Calculated properties

Os (#194), freestanding (0001) thin film (t = 0.65 nm), slab of 3 atomic layers, ordered H adlayer (7.7 atoms/nm²) on the top surface by r²SCAN (remark: this method missed its lab check on elements' work functions) → average work function of the top and bottom surfaces 5.20 eV